Computed values

1. CaGa2O4 in P21/c, Ag on Ga's site: the study of a defect (r2SCAN, against HSE06's band edges) E_form (mid-gap Fermi level, growth conditions favoring the defect) 2.71 eV
2. Sr4Ca11ZnO16 in I4/mmm: r2SCAN0 calculated bandgap energy 6.09 eV